Simulation summary

| Formula | Symmetry | System | Theory | Result | measured |
|---|---|---|---|---|---|
| Sc<sub>2</sub>AlGaO<sub>6</sub> | Cm, monoclinic | -1.2% equibiaxial strain in (010) | GGA-PBE | lattice constant a 11.81 Å; lattice constant b 3.110 Å; lattice constant c 6.331 Å; density 4.217 g/cm³; mean distance to the nearest neighbour 1.932 Å; shortest distance from Ga to its first shell of neighbours 1.865 Å | - |
| InGaMgO4 | R3m | - | DFT-LDA | lattice constant a 3.304 Å; lattice constant c 24.99 Å; density 5.752 g/cm³; mean distance to the nearest neighbour 1.963 Å; shortest distance from Mg to its first shell of neighbours 1.956 Å; longest distance from Mg to its first shell of neighbours 1.971 Å | - |
| In<sub>2</sub>AlP<sub>2</sub>Sb | I-4m2, tetragonal | +1.5% equibiaxial strain in (001) | GGA-PBE | lattice constant a 4.319 Å; lattice constant c 17.74 Å; density 4.420 g/cm³; mean distance to the nearest neighbour 2.569 Å; shortest distance from Al to its first shell of neighbours 2.463 Å; longest distance from Al to its first shell of neighbours 2.463 Å | - |
| TiHfCN | R3m | - | GGA-PBEsol | lattice constant a 3.124 Å; lattice constant c 15.25 Å; density 9.756 g/cm³; mean distance to the nearest neighbour 2.186 Å | - |
| In<sub>6</sub>GaAs<sub>7</sub> | R3m, rhombohedral | - | GGA-PBE | lattice constant a 4.335 Å; lattice constant c 74.33 Å; density 5.283 g/cm³; mean distance to the nearest neighbour 2.637 Å | - |
| Al<sub>3</sub>PN<sub>2</sub> | Cmc2<sub>1</sub>, orthorhombic | -4.5% [001] uniaxial strain | GGA-PBE | lattice constant a 10.33 Å; lattice constant b 5.851 Å; lattice constant c 5.131 Å; density 2.998 g/cm³; mean distance to the nearest neighbour 1.979 Å; shortest distance from N to its first shell of neighbours 1.893 Å | - |
| W<sub>3</sub>MoSe<sub>8</sub> | Imm2, orthorhombic | +1% equibiaxial strain in (001) | PBE+D3(BJ) | lattice constant a 3.313 Å; lattice constant b 25.79 Å; lattice constant c 5.668 Å; density 8.771 g/cm³; mean distance to the nearest neighbour 2.532 Å; shortest distance from W to its first shell of neighbours 2.528 Å | - |
| NaGd<sub>4</sub>MnO<sub>8</sub> | Cmmm, orthorhombic | - | PBE+U | lattice constant a 5.468 Å; lattice constant b 12.27 Å; lattice constant c 5.483 Å | - |
| eta-Hf<sub>3</sub>N<sub>2</sub> | - | +2% equibiaxial strain in (0001) | r²SCAN | lattice constant a 3.272 Å; lattice constant c 23.04 Å; density 13.14 g/cm³; mean distance to the nearest neighbour 2.287 Å; shortest distance from N to its first shell of neighbours 2.270 Å; longest distance from N to its first shell of neighbours 2.312 Å | unstrained Hf3N2 (ε, R-3m): a = 3.206, c = 23.26 Å (X-ray powder diffraction) |
| Al<sub>2</sub>AsSb | P-4m2, tetragonal | -2% equibiaxial strain in (001) | GGA-PBE | lattice constant a 4.147 Å; lattice constant c 6.091 Å; density 3.973 g/cm³; mean distance to the nearest neighbour 2.541 Å; shortest distance from As to its first shell of neighbours 2.507 Å; longest distance from As to its first shell of neighbours 2.507 Å | - |
| CdZnSi2O6 | R3 | +3% biaxial strain in the (0001) plane | r²SCAN | lattice constant a 4.976 Å; lattice constant c 14.29 Å; density 5.363 g/cm³; mean distance to the nearest neighbour 1.866 Å; shortest distance from Si to its first shell of neighbours 1.780 Å; longest distance from Si to its first shell of neighbours 1.892 Å | - |
| cubic aluminum nitride | F-43m, cubic | - | GGA-PBE | lattice constant a 4.406 Å; density 3.182 g/cm³; mean distance to the nearest neighbour 1.908 Å; shortest distance from N to its first shell of neighbours 1.908 Å; longest distance from N to its first shell of neighbours 1.908 Å | a = 4.38 Å (zincblende, 298 K); AlN (P63mc): density 3.25 g/cm³ (ceramic) |
| L12 Pt<sub>3</sub>Ag | Pm-3m, cubic | - | GGA-PBEsol | lattice constant a 3.938 Å; density 18.85 g/cm³; mean distance to the nearest neighbour 2.785 Å | a = 3.88 Å (γ, L1_2 (AuCu3 type), composition approximate) |
| CuBiAsCl | R3m, rhombohedral | pressure: 2 GPa | PBE+D3(BJ) | lattice constant a 3.832 Å; lattice constant c 23.85 Å; density 6.289 g/cm³; mean distance to the nearest neighbour 2.426 Å; shortest distance from As to its first shell of neighbours 2.325 Å; longest distance from As to its first shell of neighbours 2.325 Å | - |
| rutile nickel fluoride | P4<sub>2</sub>/mnm, tetragonal | +0.8% equibiaxial strain in (001) | r²SCAN | lattice constant a 4.682 Å; lattice constant c 3.041 Å; density 4.818 g/cm³; mean distance to the nearest neighbour 2.001 Å; shortest distance from Ni to its first shell of neighbours 2.001 Å; longest distance from Ni to its first shell of neighbours 2.006 Å | unstrained NiF2 (P42/mnm): density 4.7 g/cm³ (298 K); unstrained NiF2 (rutile, P42/mnm): a = 4.65, c = 3.08 Å |
| HfSiC<sub>2</sub> | P6<sub>3</sub>mc, hexagonal | - | GGA-PBEsol | lattice constant a 3.346 Å; lattice constant c 10.71 Å; density 7.375 g/cm³; mean distance to the nearest neighbour 1.945 Å; shortest distance from Hf to its first shell of neighbours 2.075 Å; longest distance from Hf to its first shell of neighbours 2.225 Å | - |
| Ga3Al2PAs4 | R3m | -1% uniaxial strain along [0001] | GGA-PBE | lattice constant a 4.034 Å; lattice constant c 48.81 Å; density 4.301 g/cm³; mean distance to the nearest neighbour 2.446 Å; shortest distance from P to its first shell of neighbours 2.374 Å; longest distance from P to its first shell of neighbours 2.440 Å | - |
| Co<sub>3</sub>NiSi<sub>8</sub> | Pmmm, orthorhombic | +2% equibiaxial strain in (001) | GGA-PBEsol | lattice constant a 3.837 Å; lattice constant b 5.430 Å; lattice constant c 7.402 Å; density 4.955 g/cm³; mean distance to the nearest neighbour 2.303 Å; shortest distance from Ni to its first shell of neighbours 2.343 Å | - |
| TaNb3P4 | C2 | +1% uniaxial strain along [100] | GGA-PBEsol | lattice constant a 4.739 Å; lattice constant b 11.22 Å; lattice constant c 4.693 Å; density 7.767 g/cm³; mean distance to the nearest neighbour 2.516 Å; shortest distance from P to its first shell of neighbours 2.515 Å | - |
| DyFe4Bi12 intermetallic | Immm | - | GGA-PBE | lattice constant a 9.655 Å; lattice constant b 9.662 Å; lattice constant c 9.684 Å | - |
| In<sub>2</sub>CuSn | C2/m, monoclinic | pressure: 1 GPa | GGA-PBEsol | lattice constant a 5.680 Å; lattice constant b 3.312 Å; lattice constant c 9.467 Å; density 7.980 g/cm³; mean distance to the nearest neighbour 2.788 Å; shortest distance from Cu to its first shell of neighbours 2.668 Å | - |
| Hf<sub>4</sub>CrN<sub>5</sub> | I4/m, tetragonal | - | GGA-PBEsol | lattice constant a 6.986 Å; lattice constant c 4.460 Å; density 12.76 g/cm³; mean distance to the nearest neighbour 2.176 Å; shortest distance from Hf to its first shell of neighbours 2.169 Å; longest distance from Hf to its first shell of neighbours 2.275 Å | - |
| Ti<sub>4</sub>Si<sub>3</sub>Ge | P2/m, monoclinic | +0.75% [100] uniaxial strain | GGA-PBE | lattice constant a 4.397 Å; lattice constant b 3.650 Å; lattice constant c 7.578 Å; density 4.772 g/cm³; mean distance to the nearest neighbour 2.616 Å; shortest distance from Si to its first shell of neighbours 2.592 Å | - |
| rhombohedral antimony | - | +3.6% equibiaxial strain in (0001) | GGA-PBE | lattice constant a 4.535 Å; lattice constant c 11.07 Å; density 6.151 g/cm³; mean distance to the nearest neighbour 3.002 Å; shortest distance from Sb to its first shell of neighbours 3.002 Å; longest distance from Sb to its first shell of neighbours 3.002 Å | unstrained Sb (A7, R-3m): a = 4.307, c = 11.273 Å (299 K); unstrained Sb (hexagonal, R-3m): density 6.69 g/cm³ (293 K) |